DFT results

Formula, Symmetry, Case, Theory, Remark, Result
Pd2Si (palladium silicide), "P-62m, #189", "monocrystalline with (10-11) top facet, current flow along [-12-10], zero surface specularity", r2SCAN + a Boltzmann size-effect model, not checked against measurements; its bulk resistivity comes from a calculation that missed its lab check; the phonons aren't converged, resistivity of a 5 nm wide square wire at 295 K 71.5 μΩ·cm; resistivity of a 10 nm wide square wire at 295 K 47.7 μΩ·cm; resistivity of a 20 nm wide square wire at 295 K 35.7 μΩ·cm
"monoclinic (P21/c) HfO2 with Ce on 6.25% of the cation sites, with the dopants filling adjacent cation planes in turn, normal to the polar phase's c axis", -, "stress-free, Hf30Ce2O64 cell", r2SCAN meta-GGA, not checked against measurements, "energy difference from the polar Pca2_1 phase, E − E(Pca2_1) -44.4 meV per formula unit"
bare a-InGaZnO4, -, "C atom (bonded to 2 H and 2 C; one of 2 alike) of intact adsorbed Ru(EtCp)2, θ = 0.86 nm⁻²", HSE06 ΔSCF on r2SCAN+rVV10 geometries, "not checked against measurements; one small patch, and a learned potential made the glass; a bond of the surface opens", core-level C 1s binding-energy shift (relative to C bonded to 2 H and 2 C in gaseous Ru(EtCp)2) 1.21 eV
gaseous Al(N(CH3)2)2Cp, -, 10 Pa diluted in 100 Pa N2, unimolecular rate theory on r2SCAN-D4//PBE0-D3(BJ), the same calculation in ωB97M-V missed its lab check on main-group rates, "log10 of the total rate of unimolecular breakdown in one step, in s⁻¹, at 100 °C -9.6; log10 of the total rate of unimolecular breakdown in one step, in s⁻¹, at 200 °C -4.7; log10 of the total rate of unimolecular breakdown in one step, in s⁻¹, at 300 °C -1.6; log10 of the total rate of unimolecular breakdown in one step, in s⁻¹, at 400 °C 0.6; T(k_tot = 0.01 s⁻¹) for one-step unimolecular decomposition 285 °C"
GaAs (gallium(III) arsenide), "F-43m, #216", "hexagonal stacking band of 4 layers on (111), two-interface total", PBEsol on r2SCAN geometries, not checked against measurements, fault energy per unit area 101 mJ/m²
a-SiO2 with a surface OH coverage of 4.1 per nm², -, "reaction O-H* + MoO2Cl2 → O-MoO2Cl* + HCl at a full inhibitor layer of CF3COOH (bound by CF3COOH + OH* → C2O2F3* + H2O; 3.4 per nm²), in-plane cell area 1.45 nm², pressure of the gas 10 Pa", transition-state theory on rev-vdW-DF2//r2SCAN+rVV10, not checked against measurements; one patch of a glass that a learned potential made; the slab has a lower form; with estimated vibrations, "activation energy for reaction out of the adsorbed state from the Arrhenius equation at 400 °C 1.37 eV; lg(k/s⁻¹) for the reaction starting from the adsorbed state, 400 °C 1.3; log10 of the reverse rate constant in s⁻¹ at 400 °C 8.8; log10 of the reactive sticking coefficient at 400 °C -13.6"
gas-phase dissociative ionization e⁻ + HfH(NMe2)2 → HfH(NMe2)⁺ + NMe2 + 2 e⁻, -, -, r2SCAN-D4//ωB97X-D3(BJ), not checked against measurements, thermodynamic energy threshold E_thr at 0 K 10.20 eV
"Cl–Cr pair (neutral atoms, isolated)", -, "lowest state found, positive when the dipole vector (− to +) points toward Cr", scalar-relativistic r2SCAN, -, dipole moment at a separation of 1.8 Å 2.76 D; dipole moment at a separation of 2 Å 3.67 D
a-In–Ga–Zn–O with cation ratio In:Ga:Zn = 3:1:1, -, "Zn atom (bonded to 4 O at 1.95 to 2.02 Å), defect-free, melt-quenched sample 1", HSE06 on r2SCAN geometries, such values missed their lab check; a learned potential made the glass, ⁶⁷Zn quadrupolar coupling constant C_Q -15.1 MHz
the gas-phase reaction Zr(OMe)3(OiPr) → Zr(OH)(OMe)3 + propene, -, -, PBE0-D3(BJ), -, "size of the imaginary frequency along the reaction coordinate at the transition state 1802 cm⁻¹; d_TS(C-H), breaking bond 1.309 angstrom; d_TS(O-C), breaking bond 2.023 angstrom; d_TS(O-H), forming bond 1.349 angstrom"
amorphous ternary oxide containing indium and gallium in a mole ratio of 3 to 1, -, "O atom (neighbours Ga at 1.93 Å (which has 5 O), In at 2.08 Å (4 O), In at 2.24 Å (6 O), In at 2.30 Å (5 O); 2.91 Å from the defect) at an O vacancy (charge +1; the missing O was bonded to 3 In; nearest metals In at 2.1 Å, In at 2.3 Å, In at 2.4 Å, In at 2.8 Å and Ga at 3.7 Å)", LAK on r2SCAN geometries, a learned potential made the glass; it may ionize in a larger cell; this form is never the stable one in HSE06, spin-up minus spin-down s-electron count in the atomic PAW sphere 0.007 electrons; on-site p spin magnetisation within the PAW radius 0.060 electrons
Si(CH3)(OC(CH3)(CHC(CH3)(O))) adsorbed on Mo(110), -, -, rev-vdW-DF2, -, "net Bader charge of the adsorbate -1.61 e; adsorbate-induced work function change, one adsorbate per 1.12 nm² -0.87 eV; largest harmonic frequency of the adsorbed species 3031 cm⁻¹"
gaseous Si(iPr)(NMe2)3, -, -, PBE0-D3(BJ), -, dipole moment μ 0.46 D; HOMO energy level -5.72 eV; theoretical HOMO-LUMO separation 5.46 eV; zero-point vibrational energy 901.9 kJ mol⁻¹; S⦵(298 K) 568 J/(mol K); harmonic IR peak position of the most intense band 2977 cm⁻¹
gaseous CuClBr, -, name: bromochlorocopper, CCSD(T)//ωB97X-D3(BJ), not checked against measurements, adiabatic IP (cation undergoes rearrangement) 10.02 eV; EA_v 4.36 eV; EA_adiab 4.39 eV; anion VDE 4.55 eV
gaseous IrCl2(NH2), -, name: amidodichloroiridium, CCSD(T)//ωB97X-D3(BJ), not checked against measurements, ionisation energy (vertical) 8.66 eV; IP_ad 8.62 eV; EA_v 1.55 eV; EA_adiab 2.34 eV; anion VDE 2.84 eV
Al(C2H5)(acac) adsorbed on Al/Rh-terminated RhAl(110), -, acac: acetylacetonate, rev-vdW-DF2, -, "Al–O bond length in the adsorbate 1.88 angstrom; r_max(C–O), adsorbate-internal bonds 1.45 angstrom"
"As-doped 4H-SiC (P6₃mc, 3.0×10²¹ cm⁻³, 6.25% of C sites substituted)", -, "uncharged dopants in a regular array, each on a hexagonal site next to 4 silicon atoms, r2SCAN lattice as before doping, 3m symmetry at the dopant, SOC ignored", r2SCAN meta-GGA, "not checked against measurements; another form is close in energy, and other methods may prefer it; its carriers are neither clearly free nor bound; the conduction band edge is ill-defined", shift on doping of the fourth-lowest level into which the conduction band edge splits 0.253 eV; spectral weight of the fourth-lowest level into which the conduction band edge splits 20 %
Si dangling bond back-bonded to two Si atoms and one O atom near the interface of a Si(001)/SiO2/La-doped HfO2 stack, -, "interface 4 (lower Si(001) face in contact with SiO2), 0.4 Å into the Si", TASK, one site in one model; one charge is only metastable; the same calculation in HSE06 failed its lab check, "trap energy E_T − E_V for the +1/0 transition, referenced to the Si valence band -0.22 eV"
180° domain wall lying on (10-10) in R3c LiNbO3, -, the X wall, r2SCAN+rVV10, -, average length of the bonds formed by Li within a ferroelectric domain 2.131 angstrom; average length of the bonds formed by Nb within a ferroelectric domain 2.003 angstrom; mean bond length of Li at the wall 2.152 angstrom; mean bond length of Nb at the wall 1.992 angstrom; mean bond length l_av of Li at the top of the barrier to domain-wall motion 2.138 angstrom; mean bond length l_av of Nb at the top of the barrier to domain-wall motion 1.991 angstrom
scission of chemisorbed SiF3CH3 into adsorbed CH3 and adsorbed SiF3 on CsCl-type RuSi(110) with Ru/Si termination, -, -, harmonic transition-state theory on rev-vdW-DF2, this method missed its lab check on barriers; DFT didn't follow the whole path, "log10 of the rate constant of the forward reaction in s⁻¹ at 200 °C -1.7; log10 of the rate constant of the forward reaction in s⁻¹ at 300 °C 0.4; log10 of the rate constant of the forward reaction in s⁻¹ at 400 °C 2.0; log10 k_b (s⁻¹ per site, unit coverages) at 300 °C -0.2; log10 of the reactive sticking probability at 300 °C -12.8"
Ga2O3 (amorphous), -, "Ga atom (bonded to 4 O; 3.50 Å from the defect) at interstitial H (charge +1; as a hydroxyl; nearest metals Ga at 2.4 Å, Ga at 2.4 Å, Ga at 2.7 Å, Ga at 2.7 Å and Ga at 2.7 Å)", HSE06 on r2SCAN geometries, such values missed their lab check; a learned potential made the glass, ⁷¹Ga quadrupole coupling constant (C_Q) -20.8 MHz
monoclinic (P21/c) HfO2 with Sc on 6.25% of the cation sites and Nb on 6.25% of the cation sites, -, "stress-free, one quasi-random Hf28Sc2Nb2O64 cell", DFT-LDA, not checked against measurements, "energy difference from the polar Pca2_1 phase, E − E(Pca2_1) -49.9 meV per formula unit"
layer of adsorbed CO on aluminum-terminated Al3Ti (110), -, lateral cell area: 1.4 nm², RPBE//rev-vdW-DF2, not checked against measurements, "average chemisorption or physisorption energy per adsorbate at 0.7 per nm², negative if bound -0.80 eV; average chemisorption or physisorption energy per adsorbate at 2.1 per nm², negative if bound -0.74 eV; average chemisorption or physisorption energy per adsorbate at 4.3 per nm², negative if bound -0.62 eV"
layered hexagonal (held flat) AlN with Ca on 16.7% of the cation sites and Ti on 16.7% of the cation sites, -, "stress-free, one quasi-random Al32Ca8Ti8N48 cell", r2SCAN meta-GGA, not checked against measurements, total energy difference with respect to the wurtzite phase 179.4 meV per formula unit
gas-phase fragmentation of the GeH3(OH)⁻ anion to GeH2(OH)⁻ and atomic hydrogen, -, -, ωB97M-V//ωB97X-D3(BJ), not checked against measurements; the ion is at best metastable, dissociation energy at 0 K 1.04 eV
SiCl2I2(ads) → SiClI2(ads) + Cl(ads) on Si-terminated NbSi2(10-12), -, -, harmonic transition-state theory on rev-vdW-DF2, "this method missed its lab check on barriers; only an estimate, as no saddle converged", "log10 of the rate constant of the forward reaction in s⁻¹ at 200 °C 10.1; log10 of the rate constant of the forward reaction in s⁻¹ at 300 °C 10.5; log10 of the rate constant of the forward reaction in s⁻¹ at 400 °C 10.8; log10 k_b (s⁻¹ per site, unit coverages) at 300 °C -2.3; log10 of the reactive sticking probability at 300 °C -1.1"
gaseous OsH, -, name: osmium monohydride, r2SCAN-D4//ωB97X-D3(BJ), not checked against measurements; a ground state's spin is unsure, EA_adiab 1.02 eV; anion VDE 1.00 eV
a-Ta2O5 with a surface OH coverage of 4.7 per nm², -, "bis(ethylcyclopentadienyl)ruthenium adsorbed on a full inhibitor layer of butanethiol (bound by BuSH + OH* → C4H9S* + H2O; 3.1 per nm²), less one molecule per cell,, slab cell with a surface area of 1.27 nm²", transition-state theory on ωB97M-V//r2SCAN+rVV10, not checked against measurements; one patch of a glass that a learned potential made; the slab has a lower form; with estimated vibrations, activation energy of non-dissociative desorption at 250 °C (Arrhenius) 1.45 eV; log10 of the molecular desorption rate constant in s⁻¹ at 150 °C 1.0; log10 of the molecular desorption rate constant in s⁻¹ at 250 °C 4.3; log10 of the molecular desorption rate constant in s⁻¹ at 350 °C 6.5
amorphous HfO2 with 6.7 OH per nm², -, "reaction O-H* + Hf(MeCp)2Me(OMe) → O-Hf(MeCp)2Me* + MeOH (Hf(MeCp)2Me(OMe) = methoxo(methyl)bis(methylcyclopentadienyl)hafnium) at a full inhibitor layer of acetic acid (bound by AcOH + OH* → C2H3O2* + H2O; 6.7 per nm²), less one molecule per cell,, 1.19 nm² cell", r2SCAN+rVV10, "not checked against measurements; a surface atom is drawn up, over an unknown barrier; one patch of a glass that a learned potential made", reaction energy from the separated reactants to the adsorbed products 0.21 eV
"WOCl4 on Si(100)-(2×1) where every dimer carries one OH on one atom and one H on the other, the OH always on the same side of the row", -, "coverage 0.85 × 10¹⁴ cm⁻², molecular state", r2SCAN+rVV10, "not checked against measurements; the gap nearly closes, so it's sensitive to the cell and method", adsorbate binding energy E_b (more negative = stronger binding) -1.23 eV
"CoSi2(111) without adsorbates, its outer trilayer consisting of one Co plane between two Si planes", -, "Cl atom (in Cl2In; bonded to In, and to Si of the surface) of reacted InCl3 (split into Cl2In (on Co and Si) and Cl (on Co and Si)), θ = 0.91 nm⁻²", r2SCAN on r2SCAN+rVV10 geometries, other products may be lower, "initial-state Bader charge of Cl (no core hole) -0.71 e; QTAIM charge of Cl in the presence of the core hole, including the hole's charge -0.07 e; extra electrons in the adsorbate's Bader volumes with the core hole relative to the ground state (overestimate of charge transfer) 0.51"
amorphous In-Ga-Zn oxide (In:Ga:Zn = 2:2:1), -, "O atom (bonded to 3 Ga; 3.20 Å from the defect) at interstitial H (charge +1; as a hydroxyl; nearest metals Zn at 2.3 Å, Zn at 2.5 Å, In at 2.7 Å, Ga at 2.9 Å and Ga at 3.0 Å)", LAK on r2SCAN geometries, such values missed their lab check; a learned potential made the glass; includes a lasting rearrangement of the glass, electric quadrupole coupling constant C_Q of the O-17 nucleus 4.76 MHz